Compound, Case, Functional, "N 1s binding energy (referenced to the vacuum level of the adsorbate-free surface, calibrated to one measured line) [eV]"
clean Ge(100)-p(2×2) surface with asymmetric dimers, "N atom (bonded to 3 C, and to Ge of the surface) of intact adsorbed NMe3, adsorbate coverage of 0.78 per nm²", HSE06 ΔSCF on r2SCAN+rVV10 geometries, 405.63